Calculated properties

LiBr3·H2O in No. 8 by r²SCAN+rVV10 -> net magnetization 0.0 μB per atom